Computed values

oxygen interstitial in a-InGaZnO4, at a site where it rests at charge 0 as a peroxide ion, with O bonded to Ga at 1.95 Å, Ga at 2.16 Å, and O bonded to Zn at 1.99 Å, Ga at 2.03 Å / hybrid DFT (HSE06) (remark: a learned potential made the glass; not checked against measurements, and a related check on crystals missed; a single hole may be bound too weakly; one site in one model; includes a lasting rearrangement of the glass) / effective correlation energy U -1.46 eV
Si(100)-(2×1) surface with every surface dimer terminated by one Cl per atom, etch step (*Ge)2SiCl2 + Cl(g) → (*Ge)SiCl3 + *Ge• (Cl• breaking the Si-Ge back bond, from the Si side; once the site has reacted with 1 Cl2; Ge in place of two of the site's Si neighbours), 1.18 nm² cell / HSE06-D3(BJ)//r2SCAN+rVV10 with a CCSD(T) cluster correction (remark: this method missed its lab check on barriers; includes the strain of a crowded layer; semilocal DFT tends to lower or remove radicals' barriers; the path was followed in a higher electronic state; the saddle may be that of another motion) / activation barrier (from the adsorbed state) 0.07 eV / reverse barrier 2.41 eV
SnO2 (P42/mnm) doped on the O site at an atomic ratio Cl/(Cl+O) of 2.08% (1.1×10²¹ cm⁻³), periodic array of neutral dopants, at the undoped r2SCAN lattice, site symmetry mm2, no spin-orbit coupling / DFT (r2SCAN) (remark: not checked against measurements; another form is close in energy, and other methods may prefer it) / shift of the valence band edge on doping (aligned at the host's cores) -0.025 eV / spectral weight kept by the valence band edge 95 % / share of the valence band edge on Cl 0.9 % / shift of the conduction band edge on doping (aligned at the host's cores) -0.021 eV / spectral weight kept by the conduction band edge 98 % / share of the conduction band edge on Cl 1.0 %
zinc-blende SiGe, F_i–v_Si pair, an ordered alloy, net spin 0 μB at charge +1 and 1 μB at charge 0 / hybrid DFT (HSE06) (remark: the same atoms are lower as another defect; such energies were too low in their lab check) / vertical emission energy if radiative (electron capture at charge +1) 0.62 eV / vertical photoionization energy (electron release from charge 0) 0.96 eV / vertical emission energy if radiative (hole capture at charge 0) 0.14 eV / vertical photoionization energy (hole release from charge +1) 0.47 eV
wz-Al0.67Sc0.33N with a cation-site Lu concentration of 12.5%, stress-free, one quasi-random Al26Sc16Lu6N48 cell / r2SCAN+rVV10 / mean Born effective charge of N (perpendicular to c) -2.82 e / mean Born effective charge of N (along c) -3.01 e
reaction NiCl* → Ni* + Cl* on Ni-terminated δ-Ni2Si(100) (axes b < a < c) / RPBE//rev-vdW-DF2 (remark: this method puts whole depositions too far uphill) / reaction energy (each species adsorbed separately) 0.07 eV
thermal ALD of TiSi2 on Si-terminated C54-TiSi2(111) from Ti(CH3CH(CH3)O)4, then SiCl4, then H2, doses: 10 Pa for 2 s then 100 Pa for 10 s then 100 Pa for 10 s, with 5 s purges / a mean-field microkinetic model on optB88-vdW//rev-vdW-DF2 (worse than guessing on published processes) (remark: this model missed its lab check; the model has no sink for the precursor's carbon, so any that stays limits growth; saturation is unsure, as dense layers rebuild the surface; no growth of TiSi2, with solid TiC favoured; that may be false, as this functional puts deposition too far uphill; not yet steady) / net Si growth per cycle (100 °C) -0.021 atoms/nm² / net Ti growth per cycle (100 °C) -0.011 atoms/nm²
added Na atom in a-Y2O3, charge +1, Fermi level at mid-gap, mean over cells' lowest sites / DD-PBE0 on r2SCAN geometries (remark: not checked against measurements; a learned potential made the glass; the glass settled further in some cells) / solution energy (against a free Na atom) -2.61 eV
an isolated pair of neutral B and Ge atoms, lowest electronic state found / scalar-relativistic r2SCAN / highest occupied orbital energy (1.4 Å apart) -5.94 eV / highest occupied orbital energy (1.5 Å apart) -5.67 eV / highest occupied orbital energy (1.6 Å apart) -5.52 eV
oxygen interstitial (O_i) in amorphous In-Zn oxide with In:Zn = 1:2, at a site where it rests at charge 0 as a peroxide ion, with O bonded to Zn at 2.04 Å, Zn at 2.05 Å, Zn at 2.11 Å, and O bonded to Zn at 2.01 Å, Zn at 2.02 Å / DFT (r2SCAN) (remark: a learned potential made the glass; not checked against measurements, and a related check on crystals missed; a single hole may be bound too weakly; one site in one model; in a larger cell the conduction band may take its electrons) / effective correlation energy U -0.26 eV
aq. HO2⁻ oxidation of Si(OH)3-SiH3 (Si-Si bond, Si cluster model), 6 further explicit waters, etchant at 1 mol/L, multistep oxidation / ωB97M-V/SMD//B3LYP-D4 (remark: this method missed its lab check; the change with temperature is unreliable) / Gibbs energy barrier at 80 °C (largest rise from the reactants or any minimum reached first) 40.4 kJ/mol / log10 of the Eyring rate per bond in s⁻¹ (80 °C, 1 mol/L of etchant) 6.9
a 5-layer stack of BN in Ab Ca Ac Ca Ac stacking, sites lettered from the bottom, anions in capitals / rev-vdW-DF2 (remark: not checked against measurements) / mean electrostatic potential at layer 2's atoms minus layer 1's (from the bottom) -105.1 mV / mean electrostatic potential at layer 3's atoms minus layer 2's (from the bottom) -0.7 mV / mean electrostatic potential at layer 4's atoms minus layer 3's (from the bottom) -1.5 mV / mean electrostatic potential at layer 5's atoms minus layer 4's (from the bottom) -28.7 mV
hydroxylated α-cristobalite SiO2(101) with 4.9 single silanols per nm², reaction OH* + EtSH → SEt* + H2O (surface group's replacement), 1.63 nm² cell / r2SCAN+rVV10 / length of the new Si-S bond in the product 2.13 Å
Ni at the Σ5 (210)[001] symmetric tilt grain boundary in fcc Rh, most stable interstitial site, one solute atom per 0.81 nm² / DFT (r2SCAN) (remark: this method missed its lab check) / segregation energy from a substitutional site in bulk Rh (negative if bound) 0.04 eV
copper dialuminide (CuAl2) (I4/mcm, tetragonal), Ga_Cu / PBEsol on r2SCAN geometries (remark: not checked against measurements) / solution energy (against bulk Ga and bulk Cu) 0.69 eV
β-nickel monoaluminide, Mn_Ni / DFT (r2SCAN) (remark: not checked against measurements) / isotropic principal value of the elastic dipole (positive if it expands the crystal) 5.3 eV
paired Sc_Al substituents at the 180° DW on (10-10) in wz-AlN, the zigzag inversion boundary IDB*, charge 0, defect at (0.333, 0.667, 0) and (-0.667, -0.333, 0) of the non-polar parent's cell, one defect per 93 Å² of wall, wall moving held flat / PBEsol on r2SCAN+rVV10 geometries (remark: not checked against measurements) / highest overall climb for the wall to pass the defect (easier direction) 2.947 eV / highest overall climb for the wall to pass the defect (harder direction) 2.970 eV / barrier for the same area of wall without the defect 2.868 eV
wz-GaN with a cation-site In concentration of 50%, stress-free, one quasi-random Ga24In24N48 cell, lowest unconstrained path found for polarization reversal in 48 formula units / r2SCAN+rVV10 / volume per cation site (at the transition state) 27.19 Å³ / c/a ratio (at the transition state) 1.641 / theoretical band gap (at the transition state) 0.90 eV
loss of I⁻ from gaseous GaFI2⁻ to give GaFI / ωB97M-V//ωB97X-D3(BJ) (remark: not checked against measurements) / dissociation energy at 0 K 1.86 eV
sinoite (disilicon dinitride oxide), interstitial chlorine (Cl_i) diffusion, path: the lowest for long-range travel along one line, charge -1 / DD-r2SCAN (remark: not checked against measurements) / migration barrier 0.65 eV / migration volume (positive if pressure raises the barrier) 2.0 Å³ / slope of the migration barrier with tensile biaxial strain in the (001) plane -113 meV/% / slope of the migration barrier with tensile strain under uniaxial stress along [100] -22 meV/%
Hf3Si2 (P4/mbm, tetragonal) / optB88-vdW//rev-vdW-DF2 / harmonic enthalpy of formation at 298 K -0.726 eV/atom
Ti (P63/mmc), Cu migration by the interstitial mechanism / RPBE on r2SCAN geometries (remark: not checked against measurements) / solution energy at the highest saddle (against bulk Cu) 2.24 eV
amorphous In-Ga-Zn-O (In:Ga:Zn = 1:3:6), O atom (bonded to 2 Ga and 2 Zn; 2.86 Å from the defect) at an O vacancy holding one H (charge +1; as H on metal; the missing O was bonded to 1 In, 1 Ga and 1 Zn; nearest metals Ga at 2.0 Å, Zn at 2.3 Å, In at 2.7 Å, Zn at 3.3 Å and Zn at 3.5 Å) / DFT (r2SCAN) (remark: such values missed their lab check; a learned potential made the glass; includes a lasting rearrangement of the glass) / quadrupole coupling C_Q of ¹⁷O -1.90 MHz / field-gradient asymmetry η 0.57
gas-phase electron-impact dissociative ionization AsOCl + e⁻ → O⁺ + AsCl + 2e⁻ / CCSD(T)//ωB97X-D3(BJ) (remark: not checked against measurements) / thermochemical threshold energy at 0 K 18.74 eV
oxidative addition step from Ru(dmbd)(CO)2 and H2O to RuH(dmbd)(OH)(CO)2 (gas phase), dmbd: 2,3-dimethylbutadiene / PBE0-D3(BJ)//ωB97X-D3(BJ) (remark: the same calculation in ωB97M-V missed its lab check on transition metals' reaction enthalpies; a species has a lower, rearranged form) / reaction enthalpy at 298 K 20.7 kJ/mol
gaseous SnMe4, name: tetramethyltin / CCSD(T)//ωB97X-D3(BJ) (remark: not checked against measurements) / vertical ionization energy 9.71 eV / adiabatic ionization energy 8.70 eV
tungsten trioxide (WO3) (P21/c, monoclinic), F_i / DD-RSH-CAM (remark: a lower state may be missing; this method missed its lab check) / lowest stable charge -1 e
amorphous SiBCN with 8 at.% H (Si28B24N54C8H10 model), reaction Si-N + H2 → Si-H + H-N of one molecule with one Si-N bond, mean over 3 typical bonds / rev-vdW-DF2 on r2SCAN+rVV10 geometries (remark: barely checked against measurements; the glass is a bond-switching model; this glass's gap and easiest reactions may be those of defects; probably about 0.2 eV too low, to judge by coupled cluster on molecules; many such bonds gave no path; at some sites the attacked bond doesn't fully break) / transition-state energy (relative to the free gas and the empty glass) 2.60 eV / activation barrier (from the molecule's lowest state beside the bond) 2.38 eV
clean Si(001)-(2×1) surface with Ge as the topmost atomic layer, reaction Ga (adatom) + Ge (top layer) → Ga (top layer) + Ge (adatom) (an adatom's exchange into the top layer), 2.36 nm² cell / transition-state theory on HSE06-D3(BJ)//r2SCAN+rVV10 (remark: not checked against measurements) / log10 of the rate constant of crossing the barrier in s⁻¹ (400 °C) 5.2 / log10 of the rate constant of crossing the barrier in s⁻¹ (600 °C) 6.9 / log10 of the rate constant of crossing the barrier in s⁻¹ (800 °C) 7.9 / log10 of the rate constant of crossing the barrier in s⁻¹ (1000 °C) 8.7
gas-phase reaction Si(NMe2)3(O2CH) → Si(NMe2)3 + O2CH / ωB97M-V//PBE0-D3(BJ) (remark: not checked against measurements) / bond dissociation enthalpy at 298 K 542.1 kJ/mol / Gibbs energy of reaction at 298 K and 1 bar 484 kJ/mol / Gibbs energy of reaction at 500 K and 1 bar 444 kJ/mol / Gibbs energy of reaction at 700 K and 1 bar 404 kJ/mol
gas-phase reaction InMe3(PH3) → InMe3 + PH3 / ωB97M-V//PBE0-D3(BJ) (remark: this method missed its lab check) / bond dissociation enthalpy at 298 K 27.9 kJ/mol / Gibbs energy of reaction at 298 K and 1 bar -11 kJ/mol / Gibbs energy of reaction at 500 K and 1 bar -40 kJ/mol / Gibbs energy of reaction at 700 K and 1 bar -68 kJ/mol
reaction of HF with Si(OH)3–NHSi(CH3)3 (model compound for SiCN) that cleaves the Si–N linkage in aqueous solution, 3 further explicit waters, etchant at 1 mol/L, associative path / ωB97M-V/C-PCM//B3LYP-D4 (remark: this method missed its lab check; the change with temperature is unreliable; ωB97M-V's Si-N barriers are far below those from measured etch rates) / log10 of the Eyring rate per bond in s⁻¹ (80 °C, 1 mol/L of etchant) 7.3